First-principles data

Crystal  Space group  Functional  Result
tetragonal TlGeI2Br  I4cm  r²SCAN+rVV10  volume 37 Å³/atom
Y3Au2Al7  R-3m  r2SCAN  resistivity times mean free path along worst axis 27.1 ×10⁻¹⁶ Ω m²
orthorhombic LaFeSi  Pnma  r2SCAN  energy of formation -0.4 eV/atom
monoclinic In3BiSe  P21/m  r²SCAN+rVV10  permittivity at 633 nm (ε1) 10; permittivity at 633 nm (ε2) 26